Simulation summary

- SrCaTiSnO6 in Pmmm: rSCAN (remark: doubtful: it includes the strain energy of another functional's geometry) enthalpy of formation -2.90 eV/atom
- Zr3N2 (0001) in R-3c, 10.4 Å film: GGA-PBE average DOS within approximately ±0.2 eV of the Fermi level 0.743 states/eV per atom
- ordered CdS0.5Se0.5 (11-20) in R3m, 8.6 Å film: HSE06 calculated band-gap energy 2.42 eV
- Al2NiRu in Fm-3m, neutral ruthenium monovacancy (VRu), 32-atom cell, from the pure elements: r2SCAN+rVV10 defect formation enthalpy ΔHf 0.92 eV
- InS in C2/m, sheet, 1 layer: PBE+D3(BJ) mean NN distance 2.536 angstrom, vertical height h between the lowest and highest atoms 3.154 angstrom, a-axis lattice constant 3.896 angstrom, b-axis lattice constant 10.96 angstrom
- Fe2CoNi in P4/mmm, (110) surface, 8.2 Å film: PET-OMat-S (machine-learned potential) surface energy per unit area 2.00 J m⁻²
- 1T-titanium(IV) sulfide in P-3m1, vanadium on the titanium site, under +1% of biaxial strain in the (0001) plane, 1 in 9: LDA (VWN) (remark: doubtful: the moment doesn't fit the electron count, so bands are partly filled on this k-mesh) total magnetic moment per cell 0.746 μ_B, highest spin magnetic moment among all atomic sites 0.590 μ_B
- ordered AlAs0.5P0.5 in P3m1: GGA-PBE a-axis lattice constant 3.967 angstrom, unit cell dimension c 6.518 angstrom